## first transition state for H$_3$PO$_4$-assisted hydrolysis of the Si–N bond in the silicon nitride cluster model Si(NHSiH$_3$)$_2$F-NHSiH$_3$ in aqueous solution, 3 further explicit waters, etchant at 1 mol/L, associative path; at this point: Si-O forms
ωB97M-V/SMD//B3LYP-D4 results
remark: the vibrations don't confirm a saddle
Si–N(leaving group) Wiberg bond index: 0.77
IAO charge on the central Si atom: 1.83 e
IAO-derived partial atomic charge on the N being displaced: -1.18 e
Wiberg bond index (WBI) for the incipient Si–O bond: 0.08

## gaseous Zr(C9H19O4Si2)2(OSiMe3)2 (C9H19O4Si2 has SMILES C[Si](C)(C)OC(=O)C=C([O-])O[Si](C)(C)C), from the crystal with space group C2/c, 2 formula units per primitive cell
rev-vdW-DF2 results
dipole moment: 1.28 D
lowest harmonic wavenumber: 14 1/cm
⟨Zr–O⟩: 2.101 Å

## an isolated pair of neutral P and Bi atoms, lowest electronic state found, classical scattering by the repulsive part of the potential, by centre-of-mass energy
scalar-relativistic r2SCAN results
remark: not checked against measurements
diffusion cross section at 100 eV: 4.52 Å²
diffusion cross section at 300 eV: 2.75 Å²
diffusion cross section at 1000 eV: 1.46 Å²
diffusion cross section at 3000 eV: 0.735 Å²

## sapphire (alumina), vacancy-mediated N diffusion on the O sublattice, path: the lowest for long-range travel, charge +1
HSE06 results
remark: not checked against measurements
migration energy barrier: 2.63 eV